ZrCl4 adsorbed on TiN(111), with a full layer of NH in the places of the next N (coverage 1.08 per nm², intact) was studied in r2SCAN+rVV10 (remark: an idealized termination), where its shortest bond length between an Zr atom of the adsorbate and an N atom of the surface equals 2.31 Å, its shortest H···Cl hydrogen-bond distance (surface N-H donor) equals 2.16 Å and its maximum change in Zr–Cl bond length upon adsorption equals 0.190 Å.